Simulation summary

When the point defect K_{C} in cubic carbon (Fd-3m, #227) is calculated with DD-RSH-CAM, the free-to-bound emission linewidth at room temperature (electron capture in charge state +1) is 0.36 eV.

When a C atom (bonded to H and 2 C, and to Cu of the surface; one of 2 alike) of intact adsorbed MgCp2 on bare Cu(111) (coverage 1.14 per nm²) is calculated with r2SCAN ΔSCF on r2SCAN+rVV10 geometries (remark: not checked against measurements; partly dissociated, with a bond stretched by over 18%; at best metastable, as a reacted form is lower), the core-level C 1s binding-energy shift (relative to C bonded to H, 2 C and Mg in gaseous MgCp2, after adding the adsorbate-free surface's work function) is -1.35 eV, the initial-state part of the C 1s shift (relative to C bonded to H, 2 C and Mg in gaseous MgCp2, after adding the adsorbate-free surface's work function) is 1.04 eV and the final-state (screening) part of the C 1s shift (relative to C bonded to H, 2 C and Mg in gaseous MgCp2, after adding the adsorbate-free surface's work function) is -2.39 eV.

We ran scalar-relativistic r2SCAN on an isolated pair of neutral Mo and Ba atoms (lowest electronic state found, relative to the separate atoms) (remark: not checked against measurements) and found that its pair interaction energy at an interatomic distance of 0.8 Å is 648.6 eV, its pair interaction energy at an interatomic distance of 0.9 Å is 412.8 eV, its pair interaction energy at an interatomic distance of 1 Å is 269.3 eV, its pair interaction energy at an interatomic distance of 1.1 Å is 175.7 eV, its pair interaction energy at an interatomic distance of 1.2 Å is 116.2 eV and its pair interaction energy at an interatomic distance of 1.3 Å is 76.34 eV.

We ran PBEsol ΔSCF on r2SCAN+rVV10 geometries on a C atom (bonded to 3 H and N; one of 8 alike) of intact adsorbed Mo(NMe2)4 on Ru(0001) slab with an ordered (2×2) overlayer of O adatoms in threefold hcp positions (¼ monolayer) (coverage 0.99 per nm²) (remark: its lab check passed, but had no case like this; partly dissociated, with a bond stretched by over 18%) and found that its C 1s XPS peak position on a Fermi-referenced binding-energy scale calibrated with one measured line is 284.90 eV.